First-principles data

| formula | system | method | remark | result |
|---|---|---|---|---|
| otherwise hydrogen-saturated 2×1 silicon (001) surface | band of the scissor of SiH2 bonded to two Si (one mode per cell) at the reacting site before the step Cl* + H* → HCl(g) (with one atom from each of two neighbouring top atoms that aren't dimerised (SiH-Cl and SiH-H); each site atom also has an outer H), 2.4 nm² cell | PBEsol | not checked against measurements | integrated IR absorption intensity per cell, polarised along the surface normal 14 km/mol |
| β-Si3N4(0001) with 6.0 NH2 and 6.0 NH per nm² | band of the N-H stretch of NH bonded to two Si (the higher in wavenumber of 2 such; one mode per cell) at the reacting site after the step N-H* + Hf(OMe)4 → N-Hf(OMe)3* + MeOH, 1.5 nm² cell | PBEsol | not checked against measurements; the product may have lower forms; rough, from few k-points | IR intensity per cell summed over both in-plane directions 35 km/mol |
| amorphous SiO2 with a surface OH density of 4.1 nm⁻² | band of the Si-O stretch of OH bonded to Si (mixed with the motion of the slab's own bonds; the lower in wavenumber of 2 such; one mode per cell) at the reacting site before the step O-H* + O-SiH3* → (O)2SiH2* + H2 (earlier: SiH3(NiPr2) binds at O-H and loses NiPr2 as HNiPr2), 1.5 nm² cell | PBEsol | not checked against measurements; one small patch, and a learned potential made the glass | integrated IR absorption intensity per cell, polarised along the surface normal 38 km/mol |
| hydroxylated (-111) surface of monoclinic HfO2 with 2.3 terminal OH/nm² and 2.3 bridging OH/nm² | band of the O-H stretch of hydrogen-bonded OH bonded to two Hf (one mode per cell) at the reacting site after the step O-H* + HfBr4 → O-HfBr3* + HBr, 1.3 nm² cell | PBEsol | not checked against measurements; the product may have lower forms | integrated IR absorption intensity per cell, polarised along the surface normal 31 km/mol |
| clean Ru(0001) surface | band of the umbrella of CH3 bonded to N (mixed with the antisymmetric deformation of CH3 bonded to N; 2 modes per cell) at the reacting site before the step NMe2* + H* → HNMe2 (earlier: HNMe2 dissociates at a bond to H), 1.0 nm² cell | r2SCAN+rVV10 | not checked against measurements | integrated IR absorption intensity per cell, polarised along the surface normal 1.2 km/mol |